Calculated properties

[r2SCAN+rVV10] a shorted capacitor of polar (Pca21) HfO2 (001) between Ir(110) electrodes, 8 cation planes thick, fcc Ir strained to fit the film, abrupt single-domain model, polarization counted from cubic fluorite, polarized from bottom to top, with one O moved from the film's outermost layer into the electrode at the bottom interface, one per 79 Å², neutral cell, planes counted from the interface that the polarization points away from (remark: not checked against measurements): density of states at the Fermi level in cation plane 1 = 0.057 per eV per cation, density of states at the Fermi level in cation plane 2 = 0.0039 per eV per cation, density of states at the Fermi level in cation plane 3 = 0.00023 per eV per cation, density of states at the Fermi level in cation plane 4 = 1.6e-05 per eV per cation, density of states at the Fermi level in cation plane 5 = 3.4e-05 per eV per cation, density of states at the Fermi level in cation plane 6 = 0.00042 per eV per cation
[r2SCAN+rVV10] short-circuited Pt(111)/Hf0.5Zr0.5O2(111)/Pt(111) capacitor with the film in the ferroelectric Pca2_1 phase, 6 cation planes thick, ordered alloy, fcc Pt strained to fit the film, abrupt single-domain model, polarization counted from cubic fluorite, polarized from bottom to top, with one O vacancy just under cation plane 6 from the bottom (by its place in the cubic fluorite), on a site that is threefold in the bulk, one per 45 Å², neutral cell, planes counted from the interface that the polarization points away from (remark: not checked against measurements; an electrode reconstructed; the vacancy moved to another sort of site, and these values are for that one): density of states at the Fermi level in cation plane 1 = 0.033 per eV per cation, density of states at the Fermi level in cation plane 2 = 0.0021 per eV per cation, density of states at the Fermi level in cation plane 3 = 0.00012 per eV per cation, density of states at the Fermi level in cation plane 4 = 0.00015 per eV per cation, density of states at the Fermi level in cation plane 5 = 0.0029 per eV per cation, density of states at the Fermi level in cation plane 6 = 0.054 per eV per cation